formula, symmetry, functional, result
hexagonal Zr5Al3C, #193, r2SCAN, σ_abs/V for a small spherical nanoparticle in water at λ = 400–700 nm 17 μm²/μm³; σ_abs/V for a small spherical nanoparticle in water at λ = 700–1350 nm 5.0 μm²/μm³
trigonal HfZr3C2Sb2, #156, r2SCAN, N_5d(EF) of Hf in states/(eV·Hf atom) 0.51; N_4d(EF) of Zr in states/(eV·Zr atom) 0.59; N_2p(EF) of C in states/(eV·C atom) 0.097; N_5s(EF) of Sb in states/(eV·Sb atom) 0.024; N_5p(EF) of Sb in states/(eV·Sb atom) 0.57
trigonal Sr3Mn2IrO9, #164, HSE06, calculated VBM–CBM gap 0.00 eV
tetragonal Ag4Zn, #139, r2SCAN, mean net atomic charge of Ag from Bader analysis -0.07 e; mean net atomic charge of Zn from Bader analysis 0.28 e
Tl3PaGe2Te6, C2/m, r2SCAN+rVV10, electron effective mass me* at 5° from c 9.6 mₑ; electron mass parallel to the b-axis 13 mₑ; mn* at 5° to the bc-plane normal 14 mₑ
orthorhombic TaAl, #65, r2SCAN, Re εr at 633 nm wavelength -7.9; imaginary dielectric function ε2(633 nm) 20
monoclinic TbO(OH), -, r2SCAN, mean atoms-in-molecules (AIM) basin volume for Tb 13.9 Å3; mean atoms-in-molecules (AIM) basin volume for O 14.2 Å3; mean atoms-in-molecules (AIM) basin volume for H 2.6 Å3
tetragonal DyMgSn, #139, r2SCAN, average interband contribution to Im(ε) in the 800–2500 nm range 23
Fe2Pt9Zn, P4/mmm, r2SCAN, G-modulus 92.5 GPa; Young's modulus E 246 GPa; Poisson's ratio ν 0.33; volumetric mass density 18.2 g/cc; K 245 GPa; universal elastic anisotropy (AU) 0.35
orthorhombic SrAg4Ga, #65, r2SCAN, C11 102 GPa; C12 41.9 GPa; C13 54.0 GPa; C22 105 GPa; C23 57.2 GPa; C33 127 GPa
monoclinic Sr2ZrOsO6, #12, r2SCAN, average spin moment per Os atom including induced moments 1.99 μ_B
Ca2Pd6Sb, C2/m, r2SCAN, interband contribution to ε2 at 3 eV 9.6; interband contribution to ε2 at 5 eV 5.0